LDA predicts that wurtzite-type AlN with erbium substituted on 16.7% of the cation sites (0 GPa, Al40Er8N48 quasirandom supercell, single configuration, one polar domain) (remark: the same calculation in r2SCAN+rVV10 missed its lab check) has a piezoelectric constant d33 of 11.3 pm/V, a piezoelectric constant d31 of -4.8 pm/V, a piezoelectric constant d15 of -4.1 pm/V and a piezoelectric constant d33,f of a clamped film (along c) of 7.03 pm/V.
HSE06 on r2SCAN+rVV10 geometries gives the polar Pca2₁ phase of ZrO2 with 6.25 cat.% Ce ((001) epitaxial film, biaxial strain of -1%, alloy modelled by one Zr30Ce2O64 SQS, spatially uniform switching where the spacer layers turn polar and the polar layers turn into spacers) a theoretical band gap (at the transition state) of 4.19 eV.
optB88-vdW//rev-vdW-DF2 predicts that the reaction NiI* → Ni* + I* on Ni-terminated δ-Ni2Si(100) (axes b < a < c) (remark: the same calculation in rev-vdW-DF2 missed its lab check; no saddle was found on the path) has an energy of the proposed path's top above the adsorbed reactant of 0.69 eV.
LDA predicts that t-phase ZrO2 (space group P42/nmc) with 12.5 cation% Ti (polar-phase (001) in-plane lattice, ε_∥ = -2%, this phase in its lowest-energy epitaxial orientation, single quasirandom Zr28Ti4O64 supercell) (remark: the same calculation in r2SCAN+rVV10 missed its lab check) has a mean static permittivity (at fixed strain) of 40.5, a static permittivity normal to the film (at fixed strain, with its fourfold axis in the film's plane) of 51.0, a lowest principal static permittivity (at fixed strain) of 21.6, a middle principal static permittivity (at fixed strain) of 47.1 and a highest principal static permittivity (at fixed strain) of 52.7.
PBEsol on HSE06 geometries predicts that a vacancy on the O sublattice complexed with Ge on the Al site in alpha-alumina (charge 0, spin 1/2, about C1 symmetry, nucleus: O with 4 Al at 1.85 to 1.97 Å, 3.91 Å from the atom with the most spin) has an isotropic ¹⁷O hyperfine coupling a of -49.9 MHz, an axial ¹⁷O hyperfine coupling b (A∥ = a + 2b) of -5.06 MHz, a quadrupole coupling eQVzz/h of ¹⁷O of 2.46 MHz and a net spin on the atom (in its Voronoi cell) of 0.039 electrons.
B2GP-PLYP-D3(BJ)//ωB97X-D3(BJ) gives gaseous MoOClBr (name: bromochlorooxomolybdenum) (remark: not checked against measurements) a vertical ionization energy of 9.11 eV, an adiabatic ionization energy of 8.86 eV, a vertical electron affinity of 1.98 eV, an adiabatic electron affinity of 2.10 eV and an anion vertical detachment energy of 2.14 eV.
r2SCAN+rVV10 gives the polar Pca2₁ phase of Hf0.5Zr0.5O2 with 3.12 cat.% Ca and compensating vacancies on 1.56% of O sites ((111) film, +1% biaxial strain, one Zr16Hf15CaO63 SQS) an effective coordination number of O of 3.4 and a mean bond length of O of 2.143 Å.
HSE06 gives Mg on the B site in zinc-blende boron phosphide (each chemical potential set to the energy per atom of the pure element) (remark: not checked against measurements) a formation energy with Fermi level in mid gap of 4.25 eV, a most stable charge with Fermi level in mid gap of -1 e, a formation energy with Fermi level at valence band top (charge +1) of 4.55 eV, a formation energy with Fermi level at valence band top (charge 0) of 4.67 eV and a formation energy with Fermi level at valence band top (charge -1) of 5.23 eV.
LAK on r2SCAN geometries predicts that an O atom (bonded to 2 In and 2 Zn at 2.06 to 2.17 Å) in amorphous In-Ga-Zn oxide (In:Ga:Zn = 1:1:2) (defect-free, quenched sample 2) (remark: such values missed their lab check; a learned potential made the glass; the sign means little, as η is near 1) has a quadrupole coupling C_Q of ¹⁷O of -2.63 MHz.
rev-vdW-DF2 predicts that one Zn atom in W(110) (substitutional site, top surface layer) has a height of Zn above the clean surface's top atoms of 0.30 Å, a displacement of Zn from the lattice site of 0.30 Å, a distance from Zn to the nearest W of 2.81 Å, a Bader charge of Zn of -0.09 e and a largest displacement of a host atom of 0.06 Å.
PBEsol predicts that tetragonal (P42/nmc) Hf0.5Zr0.5O2 with Ga on 12.5% of the cation sites and Nb on 12.5% of the cation sites (stress-free, one quasi-random Hf12Zr12Ga4Nb4O64 cell) (remark: the same calculation in r2SCAN+rVV10 missed its lab check; the tetragonal cell is distorted, and is tetragonal only on average) has a mean static permittivity (at fixed strain) of 44.4, a lowest principal static permittivity (at fixed strain) of 20.3, a middle principal static permittivity (at fixed strain) of 54.8 and a highest principal static permittivity (at fixed strain) of 58.1.
r2SCAN+rVV10 predicts that Al/F co-doped o-HfO2 (nonpolar Pbcn, Al on 12.5% of cation sites, F on 6.25% of anion sites) (fully relaxed, single Hf28Al4O60F4 SQS) has an effective coordination number of Al of 5.6, a mean bond length of Al of 1.906 Å, an effective coordination number of Hf of 5.7, a mean bond length of Hf of 2.073 Å, an effective coordination number of O of 2.9 and a mean bond length of O of 2.046 Å.